Within r2SCAN+rVV10, the (111) surface of Lu6Mg3O2N2Se6F2 (P-1) is found to have an IP of 5.3 eV.
InAlSiO5 (010) (#62) was studied in r2SCAN, where its IP equals 8.2 eV.
Within r2SCAN+rVV10, NaBa3Hf3O8F3 (001) (#129) is found to have an IP of 5.6 eV.
Within r2SCAN, MoSi2N4 (0001) (#194) is found to have an IP of 5.4 eV.